Calculated properties

According to r2SCAN-D4//ωB97X-D3(BJ), gaseous SiCl(NH2) (name: amidochlorosilicon) (remark: not checked against measurements) has a vertical IE of 9.24 eV, an ionization energy (adiabatic) of 8.70 eV, an adiabatic electron affinity (EA_a) of 0.33 eV and a vertical electron detachment energy of the anion of 1.25 eV.
According to PBE0-D3(BJ)//ωB97X-D3(BJ), gaseous SiHF (name: fluorosilylene) has a vertical IE of 9.57 eV and an ionization energy (adiabatic) of 9.32 eV.
At the r2SCAN-D4//ωB97X-D3(BJ) level, gaseous PdMe2 (name: dimethylpalladium) (remark: not checked against measurements) shows a vertical IE of 8.22 eV, an ionization energy (adiabatic) of 8.13 eV, an adiabatic electron affinity (EA_a) of 0.53 eV and a vertical electron detachment energy of the anion of 2.41 eV.
At the CCSD(T)//ωB97X-D3(BJ) level, gaseous Hf(vinyl)Cl3 (name: trichloro(vinyl)hafnium) (remark: not checked against measurements) shows a vertical IE of 10.71 eV, an ionization energy (adiabatic) of 9.54 eV, an EA_vert of 0.51 eV, an adiabatic electron affinity (EA_a) of 0.91 eV and a vertical electron detachment energy of the anion of 1.69 eV.
At the ωB97M-V//ωB97X-D3(BJ) level, gaseous Ir(CO)(PF3) (name: carbonyl(trifluorophosphine)iridium) (remark: not checked against measurements) shows a vertical IE of 8.39 eV.
According to ωB97M-V//ωB97X-D3(BJ), gaseous InH(OMe) (name: hydrido(methoxo)indium) (remark: not checked against measurements) has a vertical IE of 7.95 eV, an ionization energy (adiabatic) of 6.97 eV, an EA_vert of 1.37 eV, an adiabatic electron affinity (EA_a) of 1.85 eV and a vertical electron detachment energy of the anion of 2.17 eV.
According to PBE0-D3(BJ)//ωB97X-D3(BJ), gaseous AlH2I (name: dihydridoiodoaluminium) has a vertical IE of 9.71 eV and an ionization energy (adiabatic) of 9.46 eV.
According to r2SCAN-D4//ωB97X-D3(BJ), gaseous Br2 (name: bromine) (remark: this method's mean absolute error is over its lab check's limit) has a vertical IE of 10.27 eV.
According to B2GP-PLYP-D3(BJ)//ωB97X-D3(BJ), gaseous CoO (name: cobalt monoxide) (remark: not checked against measurements; spin-contaminated) has a vertical IE of 8.07 eV, an ionization energy (adiabatic) of 8.08 eV and an EA_vert of 1.93 eV.
At the r2SCAN-D4//ωB97X-D3(BJ) level, gaseous Os(OH)3 (name: trihydroxoosmium) (remark: not checked against measurements) shows a vertical IE of 7.86 eV, an ionization energy (adiabatic) of 7.64 eV and an EA_vert of 0.82 eV.
At the B2GP-PLYP-D3(BJ)//ωB97X-D3(BJ) level, gaseous PH2(NHMe) (name: (methylamino)phosphine) (remark: not checked against measurements) shows a vertical IE of 9.34 eV and an ionization energy (adiabatic) of 8.11 eV.
At the CCSD(T)//ωB97X-D3(BJ) level, gaseous In(NMe2) (name: (dimethylamido)indium) (remark: not checked against measurements) shows a vertical IE of 7.48 eV, an ionization energy (adiabatic) of 6.95 eV and an EA_vert of 0.06 eV.